InCuSr2O3S in P4/nmm, tetragonal | vdW-DF-cx | 50th-percentile optical transition energy: 6.087 eV
Ga3AlSe3S in P3m1, at 3 GPa | r²SCAN+D3(BJ) | 50th-percentile optical transition energy: 5.540 eV
Ti2K2O5 in C2/m, monoclinic | r2SCAN | 50th-percentile optical transition energy: 7.834 eV
ScLiK2Br6 in P4/mbm, tetragonal | HSE06 | 50th-percentile optical transition energy: 9.412 eV